Calculated properties

| Formula | Symmetry | System | Method | Remark | Result |
|---|---|---|---|---|---|
| a-InGaZnO4 | - | Zn atom (bonded to 4 O; 2.63 Å from the defect) at an O vacancy (charge +2; the missing O was bonded to 1 Ga and 3 Zn; nearest metals Zn at 2.1 Å, Zn at 2.6 Å, Zn at 2.7 Å, Ga at 2.9 Å and In at 3.5 Å) | HSE06 on r2SCAN geometries | such values missed their lab check; a learned potential made the glass | ⁶⁷Zn quadrupolar coupling constant C_Q -34.0 MHz |
| gas-phase dissociative ionization e⁻ + ZrCl3(OMe) → ZrCl2(OMe)⁺ + Cl + 2 e⁻ | - | - | PBE0-D3(BJ)//ωB97X-D3(BJ) | not checked against measurements | thermochemical onset at 0 K 12.07 eV |
| the aqueous equilibrium [Hg(H2O)6]²⁺ + NO3⁻ ⇌ [Hg(NO3)(H2O)5]⁺ + H2O | - | ligand, in any protonation state: nitrate | r2SCAN-D4/SMD//B3LYP-D4 with 12 explicit outer waters | the same calculation in ωB97M-V/SMD missed its lab check; the method's mean absolute error on like measurements is 1.9 log units | base-10 logarithm of the binding constant K at 25 °C 2.7 |
| clean RuAl(110) slab | - | Ti atom (bonded to 4 Cl, and to Ru of the surface) of intact adsorbed TiCl4, adsorbed at a surface density of 1.00 × 10¹⁴ per cm² | r2SCAN+rVV10 | partly dissociated, with a bond stretched by over 18%; at best metastable, as a reacted form is lower | d_min(Ti–Cl) 2.39 angstrom; length of the longest titanium–chlorine bond 2.60 angstrom; Ti–Ru bond length to the surface 2.11 angstrom; Δz above the uppermost heavy atom of the adsorbate-free surface 1.9 angstrom |
| aqueous conversion of [Fe(OH)2(H2O)4] (octahedral, quintet) to [Fe(OH)2(H2O)2] (tetrahedral, quintet) | - | liquid water as the balancing species | ωB97M-V/SMD//B3LYP-D4 with 12 explicit outer waters and a learned potential's vibrations | not checked against measurements; unsure by about 10 kJ/mol | standard Gibbs energy change (ΔG°, 25 °C) 22.0 kJ/mol |
| H-covered Si(001)-2×1, with its top three layers of Ge | - | reaction H* + H* → H2(g) (recombinative desorption) at the two atoms of one dimer (Ge-H and Ge-H), in-plane supercell area 2.36 nm² | transition-state theory on HSE06-D3(BJ)//r2SCAN+rVV10 | r2SCAN+rVV10 missed its lab check on barriers; a higher saddle may lie on the way; other bonds change too; the surface rearranged as it relaxed | decadic logarithm of the kinetic constant for passing over the barrier, k in s⁻¹, at 400 °C -2.7; decadic logarithm of the kinetic constant for passing over the barrier, k in s⁻¹, at 600 °C 1.1; decadic logarithm of the kinetic constant for passing over the barrier, k in s⁻¹, at 800 °C 3.5; decadic logarithm of the kinetic constant for passing over the barrier, k in s⁻¹, at 1000 °C 5.1 |
| α-quartz silicon(IV) oxide | P3221 | silicon-site phosphorus, total magnetization (μB): 1 for q = 0, 0 for q = -1, metastable minimum for q = 0 | r2SCAN + one-dimensional multiphonon theory with HSE06 coupling | one charge is never the lowest (negative U); one vibration describes it poorly; such values missed their lab check badly, and real capture can be far faster | direct multiphonon-emission cross section for conduction-band electron capture at room temperature, q = 0 3.2e-14 cm² |
| gas-phase reaction SiMe3(NMe2) + HF → SiMe2F(NMe2) + CH4 | - | - | CCSD(T)//PBE0-D3(BJ) | not checked against measurements; the barrier from the reactants' complex may be much higher | enthalpy of activation, ΔH‡, at T = 298 K for a single step, with separated reactants as the zero of enthalpy 135.9 kJ/mol |
| *Ta(C2H5)F4 → *Ta(C2H4)F4 + *H on Al3Ta(110) (Al-terminated) | - | - | harmonic transition-state theory on r2SCAN+rVV10//rev-vdW-DF2 | the same calculation in rev-vdW-DF2 missed its lab check on barriers; the barrier may be too low, as DFT didn't follow the whole path | decadic logarithm of the forward rate coefficient in s⁻¹ at 200 °C 4.7; decadic logarithm of the forward rate coefficient in s⁻¹ at 300 °C 6.1; decadic logarithm of the forward rate coefficient in s⁻¹ at 400 °C 7.0; log10 of the reverse rate coefficient in s⁻¹ per surface site at 300 °C, for unit coverages of the reacting species 8.3 |
| oxidative addition reaction MoCl4 + SiH4 → MoH(SiH3)Cl4 in the gas phase | - | - | ωB97X-D3(BJ) | - | transition-state entropy at 298 K and 1 bar (relative to the separated reactants, singlet path) -154.8 J/(mol K); zero-point contribution to the transition-state enthalpy (relative to the separated reactants, singlet path) 9.1 kJ/mol |
| chlorine–iodine neutral-atom pair in isolation | - | CM-frame energies, classical scattering off the repulsive wall of the lowest electronic state found | scalar-relativistic LDA | not checked against measurements | transport cross section at 100 eV 4.63 Å²; transport cross section at 300 eV 2.78 Å²; transport cross section at 1000 eV 1.39 Å²; transport cross section at 3000 eV 0.669 Å² |
| W on B's site in free-standing monolayer h-BN | - | - | rev-vdW-DF2 | such values missed their lab check | (+2/+1) charge transition level above the VBM -1.46 eV; CTL (+2/+1) w.r.t. vacuum -7.43 eV; (+1/0) charge transition level above the VBM 0.88 eV; CTL (+1/0) w.r.t. vacuum -5.09 eV; (0/−1) charge transition level above the VBM 4.31 eV; CTL (0/-1) w.r.t. vacuum -1.67 eV |
| clean NiAl(110) slab | - | surface Al atom (bonded to 6 Ni and 4 Al, and to O of the adsorbate; 0.1 Å above the adsorbate-free surface's top heavy atom; one of 2 alike) beside intact adsorbed W(CO)6, adsorbed at a surface density of 1.08 × 10¹⁴ per cm² | r2SCAN ΔSCF on r2SCAN+rVV10 geometries | its lab check passed, but had no case like this; at best metastable, as a reacted form is lower | E_B(Al 2p3/2) − E_B(substrate Al 2p3/2) 0.58 eV; initial-state contribution to the Al 2p3/2 core-level shift relative to the substrate peak 0.61 eV; Al 2p3/2 XPS shift due to final-state effects, measured from the substrate's own peak -0.03 eV |
| *CH2OH → *HCHO + *H on the Al/Co-terminated CoAl(110) facet | - | - | RPBE//rev-vdW-DF2 | not checked against measurements | energy of reaction with all species adsorbed separately -0.80 eV |
| InAl7N8 | Cm | Zn on Al's site, an ordered alloy, on the 4b site with 4 N neighbours at a mean 1.90 Å | DD-RSH-CAM | a lower state may be missing; this method missed its lab check | (+1/0) charge transition level above the VBM 0.45 eV; (+1/0) charge transition level below the CBM 4.77 eV; (0/−1) charge transition level above the VBM 1.40 eV; (0/−1) charge transition level below the CBM 3.83 eV |
| one nickel atom on an unsupported 1T-phase PtS2 monolayer with one sulfur vacancy on the upper side | - | at the first-order saddle point of the penetration path | r2SCAN+rVV10 | - | distortion energy of the sheet 3.80 eV |